Sr<sub>24</sub>Nb<sub>15</sub>SbO<sub>64</sub> (space group R3m) was studied in HSE06, where its calculated VBM–CBM gap equals 5.53 eV.
Mg<sub>2</sub>CdSe<sub>3</sub> (space group C2/m) was studied in r²SCAN+rVV10, where its formation energy equals -1.19 eV/atom.
Within r2SCAN, Mg<sub>15</sub>Al (space group P-6m2) is found to have a K<sub>0</sub> of 42 GPa.
Within PBEsol, the (331) surface of Sc2OsIr (space group Fm-3m) is found to have a surface formation energy of 2.48 J/m².
BaCaSn (space group Pnma) was studied in HSE06, where its calculated minimum vertical gap between the valence and conduction bands equals 0.69 eV and its calculated energy gap including spin-orbit interaction equals 0.58 eV.
ordered Hf<sub>0.25</sub>Ti<sub>0.75</sub>N (space group Cmmm) was studied in the RPA on formation and cohesion (on r²SCAN's orbitals) (remark: from hcp Ti), where its energy of formation from the elements within the RPA equals -1.76 eV/atom.
2H-WSe2 (space group P63/mmc) was studied in r²SCAN+D4, where its mass density equals 9.08 g cm⁻³ and its energy above the lowest-energy combination of other phases equals -617 meV atom⁻¹. When WSe2 (P63/mmc) is measured, the density is 9.2 g/cm³ (hexagonal, 298 K).
Within r2SCAN, Nb5Se4 (space group I4/m) is found to have an elongation of the Wulff shape of 1.88, an ECS flatness of 1, a fraction of the Wulff shape covered by the predominant {hkl} family of 41 %, a mean surface energy of the equilibrium morphology of 0.75 J/m², a formation energy ΔE<sub>f</sub> for a 5 nm crystallite of -0.678 eV/atom and a particle sphericity from the Wulff construction of 0.88.
Within r2SCAN, Cr<sub>3</sub>NiP<sub>4</sub> (space group Pm) is found to have a mass density of 5.55 g cm⁻³, an energy above the lowest-energy combination of other phases of 54 meV atom⁻¹, a cohesive energy of 4.08 eV/atom and a total density of states (TDOS) at E<sub>F</sub> of 0.40 per eV per atom.
the (100) LiGeTaO<sub>5</sub> surface (space group C2/c) was studied in r2SCAN, where its surface formation energy equals 1.25 J/m².
Vanadium at the Lu position in orthorhombic Lu<sub>2</sub>Mo<sub>3</sub>O<sub>12</sub> was studied in the study of a defect (r²SCAN, against HSE06's band edges), where its mid-gap defect formation energy in the most favourable chemical-potential limit equals 0.62 eV.
Within r2SCAN, Sn<sub>2</sub>(PO<sub>4</sub>)Cl (space group Ama2) is found to have an energy of the self-trapped electron level below the conduction band edge of 2.52 eV and an E<sub>ST</sub> (electron) of 0.83 eV.
Within r²SCANh, BaBi<sub>2</sub>O<sub>6</sub> (space group P-31m) is found to have a formation energy of -1.46 eV/atom.
Within r²SCAN, by a search for non-collinear orders, antiperovskite Mn3CuN (space group Pm-3m) is found to have a net magnetisation with non-collinear spins allowed of 6.29 μB per formula unit.
AuSi (space group Cmcm) was studied in r2SCAN, where its magnetic moment equals 0.00 μ_B/atom.
yttrium gallium garnet (Y<sub>3</sub>Ga<sub>5</sub>O<sub>12</sub>) was studied in r²SCAN for the defects, against the other code's G0W0 band edges, where its p-type doping limit above the G0W0 VBM equals 1.61 eV and its depth of the n-type pinning level below the G₀W₀ quasiparticle CBM equals 0.15 eV.
Within r²SCAN+rVV10, the (11-22) surface of NbP (space group P-6m2) is found to have a work function of 3.97 eV.
Within the study of a defect (r²SCAN, against HSE06's band edges), Sb<sub>Se</sub> in Cu<sub>2</sub>InAlSeS<sub>3</sub> (space group P1) is found to have a mid-gap defect formation energy in the most favourable chemical-potential limit of 1.34 eV and a formation energy of the defect on its preferred site (Fermi level at midgap, most favourable chemical potentials) of 1.34 eV.
MgTi<sub>4</sub>N<sub>5</sub> (space group C2/m) was studied in r²SCAN+rVV10, where its magnetic moment equals 0.00 μ_B/atom.
the (301) RuIr<sub>4</sub> surface (space group I4/m) (slab: large) was studied in r2SCAN, where its adsorption energy E<sub>ads</sub> of H at the r2SCAN level equals -0.849 eV.
Bi<sub>2</sub>CoMnO<sub>6</sub> (space group C2/c) was studied in r²SCAN+U, where its magnetic moment equals 0.60 μ_B/atom.
Within PET-MAD, on structures that it relaxed and DFT didn't, the (210) CrNiP surface (space group Pnma) (remark: on (210), next to Cr and P) is found to have a N<sub>2</sub> dissociation barrier starting from the gas-phase molecule, with energies and relaxed structures from a machine-learned interatomic potential of 1.40 eV, an activation energy for N<sub>2</sub>* dissociation (ML potential energies and geometries) of 2.24 eV and a N<sub>2</sub> dissociation TS energy from a machine-learning potential on structures it optimized of 1.396 eV.
Within r2SCAN, ZrNiIr (space group Imma) is found to have a mass density of 12.43 g cm⁻³, an energy above the lowest-energy combination of other phases of 40 meV atom⁻¹, a cohesive energy of 6.47 eV/atom and a total density of states (TDOS) at E<sub>F</sub> of 1.05 per eV per atom.
Within r2SCAN, Rh<sub>4</sub>Si<sub>5</sub> (space group P2<sub>1</sub>/m) is found to have a shear modulus of 102 GPa and an elastic modulus (E) of 261 GPa.
The (211) surface of Ho3TlN (space group Pm-3m) was studied in r2SCAN, where its work function equals 2.95 eV.
Nb<sub>3</sub>Mo (space group Fm-3m) was studied in r2SCAN, where its mass density equals 9.00 g cm⁻³, its energy above the lowest-energy combination of other phases equals 19 meV atom⁻¹, its cohesive energy equals 6.26 eV/atom and its total density of states (TDOS) at E<sub>F</sub> equals 1.08 per eV per atom.
Within r2SCAN, V<sub>9</sub>C<sub>2</sub>N<sub>4</sub> (space group P-3c1) is found to have a mass density of 6.05 g cm⁻³, a cohesive energy of 6.07 eV/atom and a total density of states (TDOS) at E<sub>F</sub> of 0.345 per eV per atom.
Within r²SCAN+rVV10, Cs<sub>2</sub>Ba<sub>2</sub>(CO<sub>3</sub>)<sub>3</sub> (space group I2<sub>1</sub>3) is found to have a K<sub>0</sub> of 45 GPa.
Within HSEsol, Ca<sub>2</sub>MgBi<sub>2</sub> (space group Cmc2<sub>1</sub>) is found to have a calculated minimum vertical gap between the valence and conduction bands of 1.02 eV, a mass density of 5.67 g cm⁻³ and an energy above the lowest-energy combination of other phases of -23 meV atom⁻¹.
Sr<sub>16</sub>Co<sub>7</sub>Nb<sub>8</sub>SbO<sub>48</sub> (space group C2/m) was studied in r²SCAN+U, where its largest atomic magnetic moment equals 3.05 μ_B, its saturation magnetic polarisation J<sub>s</sub> equals 0.02 T, its absolute value of the spin polarization at E<sub>F</sub> equals 100 % and its ferromagnetic stabilization energy relative to the lowest competing magnetic order equals -20 meV per magnetic atom.
Within r2SCAN, Tl4Nb4O13 (space group Pmma) is found to have a formation energy of -2.25 eV/atom.
Within r2SCAN, CaTi4N6 (space group Cmcm) is found to have a K<sub>0</sub> of 215 GPa.